When MgPbSSe [R3m] is calculated with LDA, the theoretical VBM–CBM gap is 0.7 eV.